DFT results

Task: estimate the MS2 result for FeNbS$_6$Ta (space group P1) (remark: doubtful: it includes the strain energy of another functional's geometry).
Answer: energy of mixing from FeTa2S6 and FeNb2S6 in the Cm structure -0.208 meV/atom